First-principles data

crystal & space group & system & method & remark & result \\
\hline
NbReSi & P31m & neutral Si vacancy (6-fold site), 27-atom cell & rev-vdW-DF2 & - & DOS within ~0.4 eV of EF 0.395 states/eV per atom \\
HfZr2N3 (hafnium zirconium nitride) & P-3m1, trigonal & point defect V_{N}⁰ (site 2 of 4), 36-atom cell & r2SCAN+rVV10 & - & DOS within ~0.4 eV of EF 0.280 states/eV per atom \\
Fe-Ga compound FeGa & Pm-3m, cubic & - & r2SCAN meta-GGA & - & DOS within ~0.4 eV of EF 0.980 states/eV per atom; spin polarization near the Fermi level -71.39 %; largest single-site spin moment (m_max) 2.400 μ_B \\
Ta4Nb2CN5 & Pm & - & revPBE & - & DOS within ~0.4 eV of EF 0.141 states/eV per atom \\
WTiTe4 (tungsten titanium telluride) & P-6m2, hexagonal & point defect Bi_{Te} (next to 3 Ti), 25% Bi & rev-vdW-DF2 & doubtful: the average over energy may be far from the value at the Fermi level itself, and can even change the other way & DOS within ~0.4 eV of EF 0.425 states/eV per atom \\
Nb4FeSi (niobium iron silicide) & P4/mcc, tetragonal & - & DFT (PBE) & - & DOS within ~0.4 eV of EF 1.043 states/eV per atom \\
ordered Sn0.2Ge0.8 & Cm, monoclinic & point defect As_{Sn} (site 2 of 2), 1 in 6 & DFT (PBEsol) & - & DOS within ~0.4 eV of EF 0.136 states/eV per atom \\
δ-hafnium nitride & - & point defect B_{N}, 1 in 16 & DFT (PBE) & - & DOS within ~0.4 eV of EF 0.299 states/eV per atom \\
Li-Cu-In compound LiCu3In2 & P-3m1, trigonal & point defect Ag_{Cu} (site 1 of 4), 16.7% Ag & optB88-vdW & - & DOS within ~0.4 eV of EF 0.376 states/eV per atom \\
La-Sc compound La3Sc & Imm2, orthorhombic & - & revTPSS & - & DOS within ~0.4 eV of EF 1.695 states/eV per atom \\
NbWSe4 (niobium tungsten selenide) & P-6m2, hexagonal & point defect Cl_{Se} (next to 3 W), 25% Cl & optB88-vdW & - & DOS within ~0.4 eV of EF 0.769 states/eV per atom \\
Zr-Al-Ga-Sn compound Zr10AlGaSn6 & P-31m, trigonal & point defect Hf_{Zr} (site 2 of 3), 5% Hf & DFT (PBEsol) & - & DOS within ~0.4 eV of EF 0.616 states/eV per atom \\
ordered PtSi0.25Ge0.75 & I4mm, tetragonal & - & rSCAN & - & DOS within ~0.4 eV of EF 0.185 states/eV per atom \\
WRuP2 & Pmn21 & Zr substituting for W, 12.5% Zr & DFT (PBEsol) & - & DOS within ~0.4 eV of EF 0.625 states/eV per atom \\
Au-Co-Cu-Sn compound Au4CoCuSn2 & I4mm, tetragonal & - & DFT-LDA & - & DOS within ~0.4 eV of EF 0.619 states/eV per atom; spin polarization near the Fermi level -40.58 %; largest single-site spin moment (m_max) 1.079 μ_B \\
W4MoN5 & Amm2 & - & WC & - & DOS within ~0.4 eV of EF 0.515 states/eV per atom \\